First-principles data

hexagonal gallium nitride, Mn_Ga–Va_Ga pair, charge +1, spin 2, about C1 symmetry, nucleus: Ga with 4 N at 1.93 to 1.94 Å, 4.53 Å from the atom with the most spin
functional: DD-PBE0 on HSE06 geometries
remark: a state with opposed spins is lower; the ground state is unsure
CQ(⁶⁹Ga): 8.22 MHz
Voronoi atomic spin population ρ: -0.002 electrons